Calculated properties

When Cd2CoVO5 in Cc is calculated with r2SCAN, the volume is 12.0 Å³/atom.